DFT results

| formula | case | functional | remark | reactant adsorption energy (negative if bound) [eV] | net energy change from isolated reactants to isolated products [eV] | ΔE_rxn (separated reactants → separated products, best site found) [eV] | reaction energy ΔE_r before product desorption, referenced to the separated reactants [eV] | E_des of the gas-phase product [eV] |
|---|---|---|---|---|---|---|---|---|
| α-cristobalite SiO2(101) with 4.9 single silanols per nm² | reaction O-SiMe(OMe)2* + H2O → O-SiMe(OH)(OMe)* + MeOH (co-reactant's ligand exchange; following O-H* + SiMe(OMe)3 → O-SiMe(OMe)2* + MeOH; the grafted Si is bonded to one O of the surface), 1.63 nm² cell | HSE06-D3(BJ)//r2SCAN+rVV10 | not checked against measurements | -0.71 | 0.08 | -0.03 | -0.72 | 0.81 |